{"formula": "V₂ScYO₈", "sg": "I4̄", "xc": "HSEsol", "remark": "doubtful: it includes the strain energy of another functional's geometry", "energy of mixing from ScVO4 and YVO4 in the I41/a structure [meV/atom]": 12.17}